First-principles data

[r2SCAN+D3(BJ)] In3Ga4PAs6 (space group Cm), Zn substituting for Ga (site 3 of 4), 1 in 12: substitution energy E_sub = 0.75 eV
[GGA-PBEsol] HfTaNbC3 (space group P3m1, no. 156), B incorporated on the C sublattice (site 5 of 6), substitution level 1/24: substitution energy E_sub = 0.36 eV
[r2SCAN+D3(BJ)] magnesium orthosilicate (space group P-3m1, no. 164), Be incorporated on the Si sublattice, substitution level 1/6: substitution energy E_sub = 6.77 eV
[HSE06 hybrid DFT] ZrNb3C3 (space group R3m), Hf substituting for Zr, 1 in 4: substitution energy E_sub = -0.03 eV
[rVV10] FeZrBr6 (space group C2/m, no. 12), Cr incorporated on the Fe sublattice, substitution level 1/4: substitution energy E_sub = -0.56 eV
[HSE06 hybrid DFT] Co2AlSi2 (space group P-3m1, no. 164), Mg incorporated on the Co sublattice, substitution level 1/12: substitution energy E_sub = 2.38 eV
[r2SCAN meta-GGA] Cu2ZnSnS4 (space group I-42m), Cr substituting for Zn, 1 in 5: substitution energy E_sub = 0.71 eV
[HSE06 hybrid DFT] SrZn3Sb3 (space group R-3, no. 148), Ga incorporated on the Sb sublattice, substitution level 1/12 (remark: doubtful: it includes the strain energy of another functional's geometry): substitution energy E_sub = 0.63 eV